## BaMgAl (I4/mmm), uniaxial [110] strain of +2%
TM results
volume: 31.1 Å³ per atom

## HfNb2O7 (Pa-3), at 6 GPa
DFT (PBEsol) results
volume: 15.4 Å³ per atom